| compound | space group | theory | remark | elastic stiffness constant C$_{11}$ [GPa] | elastic stiffness constant C$_{12}$ [GPa] | elastic stiffness constant C$_{13}$ [GPa] | elastic stiffness constant C$_{33}$ [GPa] | elastic stiffness constant C$_{44}$ [GPa] | elastic stiffness constant C$_{66}$ [GPa] |
|---|---|---|---|---|---|---|---|---|---|
| Mn$_5$O$_{12}$Si$_3$ garnet | - | rVV10 | in the listed cell's axes, as a mean over any domains of the calculated I4_1/acd structure | 218 | 107 | 107 | 218 | 46.4 | 46.4 |
| H$_2$Mg$_7$O$_{16}$Si$_4$ | C2 | MS2 | in the model cell's axes, which needn't be the real crystal's | 265 | 69.0 | 91.8 | 289 | 91.7 | 86.0 |